DFT results

r2SCAN+rVV10 predicts that the 121Sb Mössbauer effect in La4BiSb2P (P2/m, No. 10) has a mean isomer shift against InSb of 1.02 mm/s.